[AM05] ordered InP₀.₂Sb₀.₈ [I-4]: formation enthalpy = -0.11 eV per atom
[PET-OMat-S (machine-learned potential)] NbRhCo3Ni [R3m]: formation enthalpy = -0.16 eV per atom
[HSE06] BeCu₂Br₄ [I-42m]: formation enthalpy = -0.83 eV per atom
[r²SCAN] Li₂HgSiS₂Se₂ [C2]: formation enthalpy = -0.92 eV per atom
[PBEsol] PbCd₂SSe₂ [P3m1]: formation enthalpy = -0.52 eV per atom
[LAK] ordered Mg₀.₅Zn₀.₅S [I-42d] (remark: doubtful: it includes the strain energy of another functional's geometry): formation enthalpy = -1.40 eV per atom
[PBEsol] Tb₂B [R-3m]: formation enthalpy = 0.06 eV per atom
[r2SCAN+SOC] Pd₄Zn₃Al [I4/mmm]: formation enthalpy = -0.67 eV per atom
[MACE-MPA-0 (machine-learned potential)] YTiSe [P4/nmm]: formation enthalpy = -0.99 eV per atom
[PBEsol] B₄PNSb₂ [R3m]: formation enthalpy = 0.44 eV per atom
[r²SCAN] Sr2CaAu [Amm2]: formation enthalpy = -0.39 eV per atom
[r2SCAN+rVV10] Pb₃Te₄ [R-3m]: formation enthalpy = -0.29 eV per atom